Calculated properties

Calculations on orthorhombic CaYNi₄ (Immm) with r2SCAN yield a volume per atom of 17.3 Å3/atom.
With r2SCAN+rVV10, we obtain for KGaTe2 (C2/c) a volume per atom of 35.0 Å3/atom.
With r2SCAN, we obtain for cubic Cu₃Zn₄ (I4̄3m) a volume per atom of 13.4 Å3/atom.
With r2SCAN+rVV10, we obtain for Ba4Te3 (Pm-3m) a volume per atom of 48.2 Å3/atom.